DFT results

The etch step (*O)SiF3 + H2O(g) → *OH + SiF3(OH)(g) (H2O breaking the last Si-O back bond; once the site has reacted with 2 HF) on a-SiO2 (1.4 free OH nm⁻²) (at the Si that starts bonded to F at 1.56, F at 1.57, F at 1.58 and O at 1.59 Å, whose 1.59 Å bond breaks, 1.45 nm² cell) was studied in r²SCAN+rVV10 (remark: one patch of a glass that a learned potential made; one site of one small amorphous model; the surface is metastable, as it has a lower form), where its Si-O distance at the transition state (a bond that the reaction forms) equals 1.69 Å, its O-H distance at the transition state (a bond that the reaction forms) equals 1.26 Å, its oxygen–hydrogen separation in the transition state for the bond that breaks equals 1.16 Å, its silicon–oxygen separation in the transition state for the bond that breaks equals 2.00 Å and its lower bound on the imaginary frequency of the transition state equals 1020 1/cm. Within r²SCAN+rVV10, the etch step (*NH)2(*O)Si(OH) + H2O(g) → (*NH)2Si(OH)2 + *OH (H2O breaking the Si-O back bond) on amorphous Si2N2O with 1.7 NH2, 3.4 OH and 3.4 NH per nm² (at the Si that starts bonded to O at 1.62, O at 1.66, N at 1.70 and N at 1.73 Å, whose 1.66 Å bond breaks, 1.18 nm² cell) (remark: one patch of a glass that a learned potential made; one site of one small amorphous model; the surface is metastable, as it has a lower form) is found to have a Si-O distance at the transition state (a bond that the reaction forms) of 1.85 Å, a O-H distance at the transition state (a bond that the reaction forms) of 1.12 Å, an oxygen–hydrogen separation in the transition state for the bond that breaks of 1.33 Å, a silicon–oxygen separation in the transition state for the bond that breaks of 2.02 Å and a lower bound on the imaginary frequency of the transition state of 653 1/cm.